Calculated properties

ordered Cs0.75Rb1.25SHI (space group R3m) | r²SCAN+rVV10 | net magnetic moment μ 0.00 μB/atom
CsIn5(TeO3)4I4Br4 (space group P1) | r²SCAN | net magnetic moment μ 0.00 μB/atom
LiCaTiTaO6 (space group R3) | r²SCAN | net magnetic moment μ 0.00 μB/atom
Pd2AgHg (space group Pmmm) | r²SCAN | net magnetic moment μ 0.00 μB/atom